[DFT-r2SCAN] Sr3CrN4 (Pmn21): field gradient Vzz (Cr) = 3.04 ×10²¹ V/m², field gradient's asymmetry (Cr) = 0.58, quadrupole coupling size (Cr) = 11.0 MHz, highest NQR line (Cr) = 5.80 MHz
[r2SCAN+rVV10] orthorhombic Br5FrRb4 (Immm): field gradient Vzz (Fr) = 9.78 ×10²¹ V/m², field gradient's asymmetry (Fr) = 0.55